Simulation summary

Crystal	Space group	Functional	Occupied Co d-band center [eV]
Co₂Ga₅Ge	Pnnm	r²SCAN	-2.49